DFT results

At the r2SCAN meta-GGA level, chalcopyrite CdSiAs2 in I-42d shows an electronic contribution to the dielectric constant from r2SCAN of 11.28. Measurements on CdSiAs2 (I-42d) find an electronic permittivity of 11.6 (in the basal plane). According to r2SCAN+rVV10, Cu3NbTe2Se2 in Cmm2 has an average volume per atom of 24 Å³ per atom.